{"compound": "ordered PbS0.2Se0.6Te0.2", "space_group": "Cm, No. 8", "method": "DFT (PBEsol)", "remark": "doubtful: the gap is so narrow that the bands may be inverted", "conduction-band effective mass [m0]": 0.11}
{"compound": "In3Ga3STe5", "space_group": "Cm", "system": "sheet, 1 layer", "method": "r2SCAN+D3(BJ)", "conduction-band effective mass [m0]": 0.31}
{"compound": "ordered Hf0.75Ti0.25S1.25Se0.75", "space_group": "Cm, No. 8", "method": "DFT-LDA", "remark": "doubtful: the gap is so narrow that the bands may be inverted", "conduction-band effective mass [m0]": 0.61}
{"compound": "AlBSb2", "space_group": "I-42d, No. 122", "method": "DFT-LDA", "remark": "doubtful: the gap is so narrow that the bands may be inverted", "conduction-band effective mass [m0]": 0.25}
{"compound": "Al2BaO4", "space_group": "P21/m, No. 11", "method": "WC", "conduction-band effective mass [m0]": 1.22}
{"compound": "ordered Ba0.75Ca0.25O", "space_group": "Pm-3m, No. 221", "method": "SCAN+rVV10", "conduction-band effective mass [m0]": 0.52}
{"compound": "CCrNa3O7Si", "space_group": "P21/m, No. 11", "method": "r2SCAN meta-GGA", "conduction-band effective mass [m0]": 3.15}
{"compound": "AlRbS2", "space_group": "C2/c, No. 15", "method": "PBEsol+D3", "conduction-band effective mass [m0]": 0.31}
{"compound": "P2Zn", "space_group": "Pna21, No. 33", "method": "DFT-LDA", "conduction-band effective mass [m0]": 0.49}
{"compound": "HgPF6Br", "space_group": "P1", "system": "sheet, 2 layers", "method": "HSE12+SOC", "conduction-band effective mass [m0]": 0.45}
{"compound": "ordered Cd0.75Mg0.125Zn0.125S", "space_group": "Pm, No. 6", "method": "DFT (PBEsol)", "conduction-band effective mass [m0]": 0.14}
{"compound": "ordered AgAl0.75Ga0.25Se2", "space_group": "P1, No. 1", "method": "DFT (PBEsol)", "conduction-band effective mass [m0]": 0.11}